We ran harmonic transition-state theory on RPBE//rev-vdW-DF2 on Ni(tmeda)Cl2* + AlI2* → Ni(tmeda)Cl* + AlClI2* on NiAl(100) (Al-terminated) (tmeda: tetramethylethylenediamine) (remark: the barrier may be far too high, as the path may not begin at the reactant's lowest pose; only an estimate, as no saddle converged; further bonds break past the saddle) and found that its log₁₀(k_−1/s⁻¹), reverse step, per site with θ = 1 for each reacting adsorbate, T = 300 °C is 3.7.
We ran harmonic transition-state theory on optB88-vdW//rev-vdW-DF2 on the elementary step WI2* + * → WI* + I* on W(110) (remark: the same calculation in rev-vdW-DF2 missed its lab check on barriers; a pose with a barely broken bond is lower; the barrier may be too low, as DFT didn't follow the whole path) and found that its log₁₀(k_−1/s⁻¹), reverse step, per site with θ = 1 for each reacting adsorbate, T = 300 °C is 12.7.
We ran harmonic transition-state theory on RPBE//rev-vdW-DF2 on Si3H8(a) → SiH3SiHSiH3(a) + H(a) on Si-terminated t-WSi2(112) predosed to a coverage of 12.9 O atoms/nm² (1.24 nm² of surface per periodic cell) (remark: the surface itself rearranges; may include a further rebuilding of the surface) and found that its log₁₀(k_−1/s⁻¹), reverse step, per site with θ = 1 for each reacting adsorbate, T = 300 °C is -2.8 and its log10 of the reactive uptake coefficient at 300 °C, excluding site blocking by the layer is -22.4.
When the elementary step Al(CH3)F* + * → Al(CH3)* + F* on Pt(111) is calculated with harmonic transition-state theory on optB88-vdW//rev-vdW-DF2 (remark: the same calculation in rev-vdW-DF2 missed its lab check on barriers), the log₁₀(k_−1/s⁻¹), reverse step, per site with θ = 1 for each reacting adsorbate, T = 300 °C is 11.7.
We ran harmonic transition-state theory on optB88-vdW//rev-vdW-DF2 on the reaction SiH2I* → SiH2* + I* on Sc/Si-terminated ScSi(010) (axes c < a < b) (remark: the same calculation in rev-vdW-DF2 missed its lab check on barriers) and found that its log₁₀(k_−1/s⁻¹), reverse step, per site with θ = 1 for each reacting adsorbate, T = 300 °C is 5.2.
We ran harmonic transition-state theory on RPBE//rev-vdW-DF2 on the reaction AlH(Cp)* → AlH* + (Cp)* on Al/Ru-terminated RuAl(110) and found that its log₁₀(k_−1/s⁻¹), reverse step, per site with θ = 1 for each reacting adsorbate, T = 300 °C is 9.2.
We ran harmonic transition-state theory on rev-vdW-DF2 on the reaction Hf(NH2)Cp2Cl2* → HfCp2Cl2* + NH2* on Hf/N-terminated HfN(100) (remark: this method missed its lab check on barriers) and found that its log₁₀(k_−1/s⁻¹), reverse step, per site with θ = 1 for each reacting adsorbate, T = 300 °C is 7.9.
We ran harmonic transition-state theory on RPBE//rev-vdW-DF2 on the reaction Rh(EtCp)* → Rh(cyclo[C(CHCH3)CHCHCHCH])* + H* on Rh(100) (remark: an adsorbate's ring lies on the surface, and has nearly left its metal) and found that its log₁₀(k_−1/s⁻¹), reverse step, per site with θ = 1 for each reacting adsorbate, T = 300 °C is 5.5.